Simulation summary

a-InGaZnO4 at a low density of 5.53 g/cm³, O atom (bonded to 1 In, 1 Ga and 2 Zn; 3.64 Å from the defect) at interstitial H (charge -1; as a hydroxyl; nearest metals Zn at 2.6 Å, In at 2.8 Å, Ga at 2.9 Å, Ga at 2.9 Å and In at 3.1 Å) by HSE06 on r2SCAN geometries (remark: such values missed their lab check; a learned potential made the glass; it may ionize in a larger cell; metals trap two of the electrons, and in HSE06 such forms are almost never as stable as charge +1) → ¹⁷O C_Q -3.48 MHz
amorphous In-Ga-Zn oxide (In:Ga:Zn = 4:2:3), O atom (bonded to 1 In, 1 Ga and 1 Zn; 3.32 Å from the defect) at an O vacancy (charge 0; the missing O was bonded to 3 In and 1 Zn; nearest metals In at 1.9 Å, In at 2.2 Å, Zn at 2.3 Å, In at 2.3 Å and Zn at 3.2 Å) by LAK on r2SCAN geometries (remark: such values missed their lab check; a learned potential made the glass; it may ionize in a larger cell) → ¹⁷O C_Q 3.30 MHz